CaBi6O4(AsO4)4 (space group P-1) was studied in r2SCAN, where its density of states effective mass for electrons equals 2.6 mₑ, its N_c at 300 K equals 1.1e+20 cm⁻³, its energy difference between the first and second conduction bands equals 0.07 eV, its hole effective mass m_p* equals 6.4 mₑ, its density of states effective mass of holes equals 11 mₑ and its N_v at 300 K equals 9e+20 cm⁻³. Within r2SCAN+rVV10, triclinic KSbH₂Br₈ (space group P-1, triclinic) is found to have a density of states effective mass for electrons of 1.1 mₑ, a N_c at 300 K of 2.8e+19 cm⁻³, an energy difference between the first and second conduction bands of 3.80 eV, a hole effective mass m_p* of 3.9 mₑ, a density of states effective mass of holes of 6.2 mₑ and a N_v at 300 K of 3.9e+20 cm⁻³. HgSnTeO6 (space group P-31c) was studied in r2SCAN, where its density of states effective mass for electrons equals 0.22 mₑ, its N_c at 300 K equals 2.5e+18 cm⁻³, its energy difference between the first and second conduction bands equals 2.34 eV, its hole effective mass m_p* equals 1.4 mₑ, its density of states effective mass of holes equals 7.6 mₑ and its N_v at 300 K equals 5.3e+20 cm⁻³. Within r2SCAN, Na3Ce2PrS6 (space group C2/m) is found to have a density of states effective mass for electrons of 1.5 mₑ, a N_c at 300 K of 4.8e+19 cm⁻³, a spacing of the two lowest conduction bands in the spin channel of the CBM of 0.05 eV, an energy separation to the opposite-spin conduction band minimum of 0.12 eV, a hole effective mass m_p* of 49 mₑ and a density of states effective mass of holes of 14 mₑ. Within r2SCAN, tetragonal CdO (space group I4/mcm, tetragonal) is found to have a density of states effective mass for electrons of 0.18 mₑ, a N_c at 300 K of 1.9e+18 cm⁻³, a hole effective mass m_p* of 1.1 mₑ, a density of states effective mass of holes of 2.7 mₑ, a N_v at 300 K of 1.1e+20 cm⁻³ and a ΔE(VB1–VB2) of 0.20 eV. triclinic C₃₄H₃₀O₈ (space group P-1, triclinic) was studied in r2SCAN+rVV10, where its density of states effective mass for electrons equals 3.3 mₑ, its N_c at 300 K equals 1.5e+20 cm⁻³, its energy difference between the first and second conduction bands equals 0.35 eV, its hole effective mass m_p* equals 4.0 mₑ, its density of states effective mass of holes equals 7.1 mₑ and its N_v at 300 K equals 4.7e+20 cm⁻³. Within r2SCAN+rVV10, trigonal Y₂Bi₄S₉ (space group P-3c1, trigonal) is found to have a density of states effective mass for electrons of 3.8 mₑ, a N_c at 300 K of 1.8e+20 cm⁻³, an energy difference between the first and second conduction bands of 0.00 eV, a hole effective mass m_p* of 0.43 mₑ, a density of states effective mass of holes of 0.41 mₑ and a N_v at 300 K of 6.5e+18 cm⁻³. Within r2SCAN, tetragonal Rb₂PaTaO₆ (space group P4mm, tetragonal) is found to have a density of states effective mass for electrons of 14 mₑ, a N_c at 300 K of 1.3e+21 cm⁻³, an energy difference between the first and second conduction bands of 0.08 eV, a hole effective mass m_p* of 2.8 mₑ, a density of states effective mass of holes of 5.5 mₑ and a N_v at 300 K of 3.2e+20 cm⁻³. kesterite Ag₂ZnGeSe₄ was studied in r2SCAN, where its density of states effective mass for electrons equals 0.10 mₑ, its N_c at 300 K equals 8e+17 cm⁻³, its energy difference between the first and second conduction bands equals 1.86 eV, its hole effective mass m_p* equals 0.59 mₑ, its density of states effective mass of holes equals 0.73 mₑ and its N_v at 300 K equals 1.6e+19 cm⁻³. Rb2K2ZnSb2 (space group R-3m) was studied in r2SCAN+rVV10, where its density of states effective mass for electrons equals 0.26 mₑ, its N_c at 300 K equals 3.3e+18 cm⁻³, its energy difference between the first and second conduction bands equals 1.44 eV, its hole effective mass m_p* equals 3.0 mₑ, its density of states effective mass of holes equals 8.9 mₑ and its N_v at 300 K equals 6.7e+20 cm⁻³. Within r2SCAN, trigonal KRhZnH₆ (space group P312, trigonal) is found to have a density of states effective mass for electrons of 1.3 mₑ, a N_c at 300 K of 3.9e+19 cm⁻³, an energy difference between the first and second conduction bands of 1.94 eV, a hole effective mass m_p* of 0.98 mₑ, a density of states effective mass of holes of 1.7 mₑ and a N_v at 300 K of 5.7e+19 cm⁻³. monoclinic MgFeF₅ (space group C2/c, monoclinic) was studied in r2SCAN+U, where its density of states effective mass for electrons equals 50 mₑ, its N_c at 300 K equals 8.7e+21 cm⁻³, its spacing of the two lowest conduction bands in the spin channel of the CBM equals 0.00 eV, its hole effective mass m_p* equals 10 mₑ, its density of states effective mass of holes equals 12 mₑ and its N_v at 300 K equals 1.1e+21 cm⁻³.